Computed values

## OH-terminated amorphous SiO2 (4.1 OH nm⁻²), O atom (in C2F3O2; bonded to C, and to Si of the surface) of the adsorbed product of the step OH* + CF3COOH → O2CCF3* + H2O, surface coverage 0.69 nm⁻²
PBEsol ΔSCF on r2SCAN+rVV10 geometries results
remark: its lab check passed, but had no case like this; one small patch, and a learned potential made the glass; the surface is metastable, as it has a lower form; the product may have lower forms
core-level O 1s binding energy (from the vacuum level of the adsorbate-free surface, calibrated to one measured line): 539.75 eV
core-level O 1s binding-energy shift (relative to the substrate's own line): 1.59 eV

## aminated (001) surface of monoclinic HfO2 with 3.8 bridging NH2 and 3.8 bridging OH groups per nm², surface O atom (bonded to 2 Hf, and to Mo of the adsorbate; 0.4 Å below the adsorbate-free surface's top heavy atom) beside the adsorbed product of the step N-H* + MoO2Cl2 → N-MoO2Cl* + HCl, surface coverage 0.95 nm⁻²
r2SCAN ΔSCF on r2SCAN+rVV10 geometries results
remark: its lab check passed, but had no case like this; the surface is metastable, as it has a lower form; the product may have lower forms
core-level O 1s binding energy (from the vacuum level of the adsorbate-free surface, calibrated to one measured line): 535.03 eV
core-level O 1s binding-energy shift (relative to the substrate's own line): 0.32 eV
initial-state part of the O 1s shift (relative to the substrate's own line): 0.35 eV
final-state (screening) part of the O 1s shift (relative to the substrate's own line): -0.03 eV

## OH-terminated amorphous Al2O3 (7.2 OH nm⁻²), surface O atom (bonded to H and Al, and to In of the adsorbate; 0.1 Å below the adsorbate-free surface's top heavy atom) beside reacted InMe3 (split into C2H6In (on O) and CH3 (on Al)), surface coverage 0.90 nm⁻²
HSE06 ΔSCF on r2SCAN+rVV10 geometries results
remark: its lab check passed, but had no case like this; one small patch, and a learned potential made the glass; the surface is metastable, as it has a lower form; other products may be lower
core-level O 1s binding energy (from the vacuum level of the adsorbate-free surface, calibrated to one measured line): 537.42 eV
core-level O 1s binding-energy shift (relative to the substrate's own line): 1.43 eV